ZnO in P4/mmm | rev-vdW-DF2 | density ρ 4.691 g/cm^3 | average distance from each atom to its closest neighbor 2.008 Å | cell parameter a 2.840 Å | Zn-site bond length averaged over the 4 nearest neighbours 2.008 Å [measured: ZnO (P63mc): density 5.66 g/cm³ (300 K)]
rock-salt germanium monosulfide in Fm-3m, #225 | rev-vdW-DF2 | density ρ 4.395 g/cm^3 | average distance from each atom to its closest neighbor 2.704 Å | cell parameter a 5.409 Å | minimum distance from Ge to any other atom 2.704 Å [measured: GeS (amorphous): density 3.31 g/cm³ (red-brown form, specific gravity)]
antimony sulfide in R-3m, #166 | PBE+D3(BJ) | density ρ 4.782 g/cm^3 | average distance from each atom to its closest neighbor 2.705 Å | cell parameter a 3.879 Å | lattice parameter c 27.15 Å | Sb-site bond length averaged over the 6 nearest neighbours 2.766 Å [measured: Sb2S3 (Pnma): density 4610 kg/m³, or 4.61 g/cm³]
ordered SrTi0.5Zr0.5O3 in P4/mmm, #123 | DFT (PBE) | density ρ 5.107 g/cm^3 | average distance from each atom to its closest neighbor 2.165 Å | cell parameter a 5.720 Å | lattice parameter c 4.078 Å | Zr-site bond length averaged over the 6 nearest neighbours 2.067 Å
Na3AsSe3 in P213, #198, (001) biaxial strain, ε = -1.2% | DFT (PBEsol) | density ρ 3.753 g/cm^3 | average distance from each atom to its closest neighbor 2.647 Å | shortest Se–neighbor distance in the first coordination shell 2.418 Å | largest Se–ligand distance in the first coordination shell 2.421 Å | out-of-plane strain ε⊥ for the (001) orientation 1.085 %
SnPtS4 in P2/m, #10 | PBE+D3(BJ) | density ρ 6.097 g/cm^3 | average distance from each atom to its closest neighbor 2.430 Å | cell parameter a 5.298 Å | b-axis length 3.632 Å | lattice parameter c 6.257 Å | conventional unit cell angle β 90.77 degrees
cadmium bromide in P-3m1, #164 | PBE+D3(BJ) | density ρ 5.168 g/cm^3 | average distance from each atom to its closest neighbor 2.800 Å | cell parameter a 4.005 Å | lattice parameter c 18.89 Å | Br-site bond length averaged over the 3 nearest neighbours 2.800 Å [measured: CdBr2 (hexagonal): density 5.19 g/cm³ (298 K)]
PtAg3Sn4 in P2/m, #10 | DFT (PBEsol) | density ρ 9.491 g/cm^3 | average distance from each atom to its closest neighbor 2.753 Å | cell parameter a 5.557 Å | b-axis length 4.253 Å | lattice parameter c 7.356 Å | conventional unit cell angle β 90.07 degrees
K2VNbO6 in P4/mmm, #123 | DFT (PBEsol) | density ρ 4.488 g/cm^3 | average distance from each atom to its closest neighbor 2.070 Å | cell parameter a 3.900 Å | lattice parameter c 7.734 Å | V-site bond length averaged over the 6 nearest neighbours 1.920 Å
VIrSi2 in Pmc21 | DFT (PBEsol) | density ρ 9.407 g/cm^3 | average distance from each atom to its closest neighbor 2.344 Å | cell parameter a 3.903 Å | b-axis length 4.539 Å | lattice parameter c 5.965 Å | V-site bond length averaged over the 7 nearest neighbours 2.518 Å
molybdenum monoarsenide in I41md, #109 | r2SCAN meta-GGA | density ρ 8.747 g/cm^3 | average distance from each atom to its closest neighbor 2.549 Å | cell parameter a 3.343 Å | lattice parameter c 11.61 Å | Mo-site bond length averaged over the 6 nearest neighbours 2.555 Å
B1 iron(II) oxide, (001) biaxial strain, ε = +0.5% | DFT (PBEsol) | density ρ 6.191 g/cm^3 | average distance from each atom to its closest neighbor 2.114 Å | shortest O–neighbor distance in the first coordination shell 2.114 Å | largest O–ligand distance in the first coordination shell 2.135 Å | out-of-plane strain ε⊥ for the (001) orientation -0.505 % [measured: unstrained FeO (cubic, Fm-3m): density 5700 kg/m³ (298 K)]